reaction Mo(N(CH3)2)4* + O* → Mo(CH3NCH2)(N(CH3)2)3* + OH* on Mo(321) by harmonic transition-state theory on rev-vdW-DF2 (remark: this method missed its lab check on barriers) => 200 °C forward rate constant per site at unit coverages, log10(k/s⁻¹) 4.0, 300 °C forward rate constant per site at unit coverages, log10(k/s⁻¹) 5.7, 400 °C forward rate constant per site at unit coverages, log10(k/s⁻¹) 6.9, log10 of the reverse rate constant in s⁻¹ at 300 °C, per site at unit coverages 4.9
the reaction Co(Me-amd)2* → Co(Me-amd)* + Me-amd* on Co/Si-terminated CoSi(100), Me-amd: N,N'-dimethylacetamidinate by harmonic transition-state theory on rev-vdW-DF2 (remark: this method missed its lab check on barriers; the barrier may be far too high, as the path may not begin at the reactant's lowest pose; DFT didn't follow the whole path) => decadic logarithm of the forward rate coefficient in s⁻¹ at 200 °C -1.8, decadic logarithm of the forward rate coefficient in s⁻¹ at 300 °C 0.9, decadic logarithm of the forward rate coefficient in s⁻¹ at 400 °C 2.8, log10 of the reverse rate constant in s⁻¹ at 300 °C, per site at unit coverages -1.0, log10 of the reaction probability per gas-surface collision at 300 °C 0.0
dissociation step *CHCC(O)CHCCC → *CHCC(O)CHC + *C2 on the (211) facet of Ir by harmonic transition-state theory on r2SCAN+rVV10//rev-vdW-DF2 (remark: the same calculation in rev-vdW-DF2 missed its lab check on barriers) => decadic logarithm of the forward rate coefficient in s⁻¹ at 200 °C 2.7, decadic logarithm of the forward rate coefficient in s⁻¹ at 300 °C 4.6, decadic logarithm of the forward rate coefficient in s⁻¹ at 400 °C 5.9, log10 of the reverse rate constant in s⁻¹ at 300 °C, per site at unit coverages -3.5
reaction Ru(acac)2(CO)2* → Ru(acac)(CO)2* + acac* on Ru(10-15), acac: acetylacetonate by harmonic transition-state theory on r2SCAN+rVV10//rev-vdW-DF2 (remark: the same calculation in rev-vdW-DF2 missed its lab check on barriers; DFT didn't follow the whole path) => decadic logarithm of the forward rate coefficient in s⁻¹ at 200 °C 12.1, decadic logarithm of the forward rate coefficient in s⁻¹ at 300 °C 12.2, decadic logarithm of the forward rate coefficient in s⁻¹ at 400 °C 12.3, log10 of the reverse rate constant in s⁻¹ at 300 °C, per site at unit coverages -14.6, log10 of the reaction probability per gas-surface collision at 300 °C 0.0
Mo(NH)F₆(ad) → Mo(NH)F₅(ad) + F(ad) on β-Mo₂N(001) (Mo/N-terminated) by harmonic transition-state theory on rev-vdW-DF2 (remark: this method missed its lab check on barriers) => decadic logarithm of the forward rate coefficient in s⁻¹ at 200 °C 11.4, decadic logarithm of the forward rate coefficient in s⁻¹ at 300 °C 11.7, decadic logarithm of the forward rate coefficient in s⁻¹ at 400 °C 11.8, log10 of the reverse rate constant in s⁻¹ at 300 °C, per site at unit coverages -0.9
*CH₃N(CH₂)CH₃ → *CH₃N(CH)CH₃ + *H on the Al/Ni-terminated NiAl(110) facet by harmonic transition-state theory on r2SCAN+rVV10//rev-vdW-DF2 (remark: the same calculation in rev-vdW-DF2 missed its lab check on barriers) => decadic logarithm of the forward rate coefficient in s⁻¹ at 200 °C 7.2, decadic logarithm of the forward rate coefficient in s⁻¹ at 300 °C 8.2, decadic logarithm of the forward rate coefficient in s⁻¹ at 400 °C 8.9, log10 of the reverse rate constant in s⁻¹ at 300 °C, per site at unit coverages 8.3
Si₂H₆* dissociation into SiH₃SiH₂* and H* on the Si-terminated (112) surface of tetragonal MoSi₂ with 12.1 preadsorbed O atoms per nm², slab area 1.24 × 10⁻¹⁴ cm² per cell by harmonic transition-state theory on RPBE//rev-vdW-DF2 (remark: the surface itself rearranges; the layer has a lower arrangement that the search missed; may include a further rebuilding of the surface) => decadic logarithm of the forward rate coefficient in s⁻¹ at 200 °C 0.5, decadic logarithm of the forward rate coefficient in s⁻¹ at 300 °C 2.6, decadic logarithm of the forward rate coefficient in s⁻¹ at 400 °C 4.1, log10 of the reverse rate constant in s⁻¹ at 300 °C, per site at unit coverages 3.3
the reaction SiHCH3* → CH3* + SiH* on Si-terminated tetragonal WSi2(112) by harmonic transition-state theory on optB88-vdW//rev-vdW-DF2 (remark: the same calculation in rev-vdW-DF2 missed its lab check on barriers; the surface itself rearranges) => decadic logarithm of the forward rate coefficient in s⁻¹ at 200 °C 0.4, decadic logarithm of the forward rate coefficient in s⁻¹ at 300 °C 2.5, decadic logarithm of the forward rate coefficient in s⁻¹ at 400 °C 4.0, log10 of the reverse rate constant in s⁻¹ at 300 °C, per site at unit coverages 0.5
the reaction CH3N(C)CH3* → CH3N(C)CH2* + H* on Cu(111) by harmonic transition-state theory on RPBE//rev-vdW-DF2 => decadic logarithm of the forward rate coefficient in s⁻¹ at 200 °C -6.4, decadic logarithm of the forward rate coefficient in s⁻¹ at 300 °C -3.2, decadic logarithm of the forward rate coefficient in s⁻¹ at 400 °C -1.0, log10 of the reverse rate constant in s⁻¹ at 300 °C, per site at unit coverages 7.1
surface reaction SiF₂N(CH₃)₂_ads → N(CH₃)₂_ads + SiF₂_ads on NbSi₂(10-12), Si termination by harmonic transition-state theory on optB88-vdW//rev-vdW-DF2 (remark: the same calculation in rev-vdW-DF2 missed its lab check on barriers) => decadic logarithm of the forward rate coefficient in s⁻¹ at 200 °C 3.4, decadic logarithm of the forward rate coefficient in s⁻¹ at 300 °C 5.2, decadic logarithm of the forward rate coefficient in s⁻¹ at 400 °C 6.5, log10 of the reverse rate constant in s⁻¹ at 300 °C, per site at unit coverages 7.7
Si₂H₆(ads) → SiH₃SiH₂(ads) + H(ads) on Si-terminated PtSi(011) (axes b < a < c) by harmonic transition-state theory on optB88-vdW//rev-vdW-DF2 (remark: the same calculation in rev-vdW-DF2 missed its lab check on barriers) => decadic logarithm of the forward rate coefficient in s⁻¹ at 200 °C 9.0, decadic logarithm of the forward rate coefficient in s⁻¹ at 300 °C 9.5, decadic logarithm of the forward rate coefficient in s⁻¹ at 400 °C 9.8, log10 of the reverse rate constant in s⁻¹ at 300 °C, per site at unit coverages -1.0, log10 of the reaction probability per gas-surface collision at 300 °C -1.8
surface reaction Ti(NH₂)Cl₂(ads) → Ti(HCl)(NH)Cl(ads) on TiN(100) with N/Ti termination by harmonic transition-state theory on r2SCAN+rVV10//rev-vdW-DF2 (remark: the same calculation in rev-vdW-DF2 missed its lab check on barriers) => decadic logarithm of the forward rate coefficient in s⁻¹ at 200 °C -12.9, decadic logarithm of the forward rate coefficient in s⁻¹ at 300 °C -8.1, decadic logarithm of the forward rate coefficient in s⁻¹ at 400 °C -4.8, log10 of the reverse rate constant in s⁻¹ at 300 °C 11.7
reaction Pt(MeCp)(CH3)3* → Pt(CH3)3* + (MeCp)* on Pt(111) by harmonic transition-state theory on r2SCAN+rVV10//rev-vdW-DF2 (remark: the same calculation in rev-vdW-DF2 missed its lab check on barriers) => decadic logarithm of the forward rate coefficient in s⁻¹ at 200 °C 8.6, decadic logarithm of the forward rate coefficient in s⁻¹ at 300 °C 9.3, decadic logarithm of the forward rate coefficient in s⁻¹ at 400 °C 9.8, log10 of the reverse rate constant in s⁻¹ at 300 °C, per site at unit coverages -12.7, log10 of the reaction probability per gas-surface collision at 300 °C 0.0
reaction cyclo[CH2CH2CH2CH2CH2]* → cyclo[CH2CH2CH2CH2CH]* + H* on Si-terminated ZrSi2(021) (axes c < a < b) by harmonic transition-state theory on rev-vdW-DF2 (remark: this method missed its lab check on barriers; the barrier may be too low, as DFT didn't follow the whole path) => decadic logarithm of the forward rate coefficient in s⁻¹ at 200 °C 0.6, decadic logarithm of the forward rate coefficient in s⁻¹ at 300 °C 2.5, decadic logarithm of the forward rate coefficient in s⁻¹ at 400 °C 3.8, log10 of the reverse rate constant in s⁻¹ at 300 °C, per site at unit coverages -4.0, log10 of the reaction probability per gas-surface collision at 300 °C -10.1
the reaction SiCl3I* → SiCl3* + I* on Si-terminated TaSi2(10-12) by harmonic transition-state theory on RPBE//rev-vdW-DF2 (remark: the reactant is unbound in this method, so this means little) => decadic logarithm of the forward rate coefficient in s⁻¹ at 200 °C 8.2, decadic logarithm of the forward rate coefficient in s⁻¹ at 300 °C 9.0, decadic logarithm of the forward rate coefficient in s⁻¹ at 400 °C 9.6
Langmuir–Hinshelwood step cyclo[C(CHC)CCHCHCH](a) + O(a) → cyclo[C(CHC)CCCHCH](a) + OH(a) over Rh(211) by harmonic transition-state theory on r2SCAN+rVV10//rev-vdW-DF2 (remark: the same calculation in rev-vdW-DF2 missed its lab check on barriers; the slab's lower magnetic state isn't used) => 200 °C forward rate constant per site at unit coverages, log10(k/s⁻¹) -2.1, 300 °C forward rate constant per site at unit coverages, log10(k/s⁻¹) 0.5, 400 °C forward rate constant per site at unit coverages, log10(k/s⁻¹) 2.3, log10 of the reverse rate constant in s⁻¹ at 300 °C, per site at unit coverages -0.1